compound, system, functional, remark, result
"α-Al2O3(0001) (hydroxylated, bridging OH: 15.3 nm⁻²)", "band of the O-H stretch of hydrogen-bonded OH bonded to two Al (one mode per cell) at the reacting site before the step Ru(chd)(CO)3 → Ru(chd)(CO)2* + CO (chd = 1,3-cyclohexadiene), 1.4 nm² per periodic cell", DFT (PBEsol), "not checked against measurements; rough, from few k-points", "infrared intensity (per cell, summed over both in-plane directions) 700 km/mol"
α-cristobalite SiO2(101) with a single-silanol density of 4.9 nm⁻², "band of the O-H stretch of OH bonded to Mg and Si (one mode per cell) at the reacting site after the step O-SiMe3* + MgCp2 → O-Mg(C5H5)* + Si(C5H5)Me3 (earlier: SiMe3(NMe2) binds at O-H and loses NMe2 as HNMe2), 1.6 nm² per periodic cell", DFT (PBEsol), "not checked against measurements; the product may have lower forms; rough, from few k-points", "infrared intensity (per cell, summed over both in-plane directions) 53 km/mol"
"bare Ge(100), with buckled dimers (p(2×2))", "band of the symmetric C-H stretch of CH2 bonded to C and N (the lower in wavenumber of 2 such; one mode per cell) at the reacting site after the step Hf(NEtMe)4 → Hf(NEtMe)3* + NEtMe*, 1.3 nm² cell", DFT (PBEsol), "not checked against measurements; another conformer than in r2SCAN+rVV10; the product may have lower forms; rough, from few k-points", "infrared intensity (per cell, summed over both in-plane directions) 46 km/mol"
β-Si3N4(10-10) with 4.5 NH2 and 4.5 NH per nm², "band of the N-H stretch of hydrogen-bonded NH bonded to Hf and Si (one mode per cell) at the reacting site after the step N-H* + HfCl4 → N-HfCl3* + HCl, 1.3 nm² cell", DFT (PBEsol), not checked against measurements; the product may have lower forms, "infrared intensity (per cell, field normal to the surface) 1.2 km/mol"
clean Ru(0001), "band of the rock of CH3 bonded to three Ru (the lower in wavenumber of 2 such; one mode per cell) at the reacting site after the step AlMe2(OiPr) → AlMe(OiPr)* + Me*, 1.0 nm² per periodic cell", r2SCAN+rVV10, not checked against measurements; the product may have lower forms, "infrared intensity (per cell, field normal to the surface) 0.2 km/mol"
amorphous InGaZnO4 surface with 6.9 OH groups per nm², "band of the bend of OH bonded to Ga (the lower in wavenumber of 2 such; one mode per cell) at the reacting site before the step O-H* + Si(OEt)4 → O-Si(OEt)3* + EtOH, 1.2 nm² per periodic cell", r2SCAN+rVV10, "not checked against measurements; one small patch, and a learned potential made the glass", "infrared intensity (per cell, field normal to the surface) 27 km/mol"
otherwise clean Si(111)-2×2 with adatoms, "band of the bend of GeH bonded to three Si (2 modes per cell) at the reacting site before the step Cl* + H* → HCl(g) (at an adatom and the nearest rest atom (Si-Cl and Ge-H)), 1.5 nm² per periodic cell", DFT (PBEsol), not checked against measurements, "infrared intensity (per cell, field normal to the surface) 0.0 km/mol"
aminated m-HfO2(001) carrying 3.8 μ2-NH2 and 3.8 μ2-OH per nm², "band of the twist of NH2 bonded to two Hf (mixed with the wag of NH2 bonded to two Hf; one mode per cell) at the reacting site after the step N-H* + HfCl4 → N-HfCl3* + HCl, 1.1 nm² per periodic cell", r2SCAN+rVV10, not checked against measurements; the product may have lower forms, "infrared intensity (per cell, field normal to the surface) 0.1 km/mol"